We ran B3LYP-D4/C-PCM on the second TS for breaking the Si-Si bond of Si(SiH$_3$)(OH)$_2$-SiH$_3$ (model cluster for silicon) by F⁻ ion in water (2 further explicit waters, etchant at 1 mol/L, associative path; at this point: Si-Si breaks) and found that its interatomic distance r(Si-Si) for the bond to the departing group is 3.035 Å and its magnitude of the imaginary frequency ν‡ is 101 cm⁻¹. When the gas-phase dissociative electron attachment e⁻ + Ga(NH2)(NHtBu)2 → Ga(NHtBu)2 + NH2⁻ is calculated with r²SCAN-D4//ωB97X-D3(BJ) (remark: not checked against measurements), the thermochemical threshold E$_{th}$(0 K) is 2.96 eV. When an As substitutional on N (AsN) in beta-silicon nitride (6h N site, charge -2, As relaxed off the site) is calculated with r²SCAN + T-matrix (remark: not checked against measurements; the defect's scattering is probably a little low; a charged defect's resonance can depend on the cell's size; this method makes the pure crystal's conductivity far too high), the ν$_{res}$, lowest resonant scattering frequency of phonons, sharp or broad, from phase shifts is 3.3 THz. When an O atom (bonded to 2 Ga and 1 Zn; 2.99 Å from the defect) at an O vacancy with one H 3.5 Å away (charge -1; as H on metal; the missing O was bonded to 1 In and 3 Zn; the metals nearest to the vacant site are In at 1.6 Å, In at 1.8 Å, Zn at 2.0 Å, Zn at 3.6 Å and In at 3.9 Å) in melt-quenched amorphous InGaZnO$_4$ (quench rate 270 K/ps) is calculated with HSE06 on r²SCAN geometries (remark: such values missed their lab check; a learned potential made the glass; metals trap two of the electrons, and in HSE06 such forms are almost never as stable as charge +1; includes a lasting rearrangement of the glass), the C_Q (e²qQ/h) of ¹⁷O is -3.21 MHz.